(111) face of bare iridium, ordered monolayer of the alkyne C20H38 (R-C≡CH → RCC* + ½ H2, R = octadecyl), 4.49 molecules/nm², 2 per cell / rev-vdW-DF2 (remark: this kind of calculation missed its lab check; such changes were mostly too negative) / work-function modification Δϕ due to the coating -2.22 eV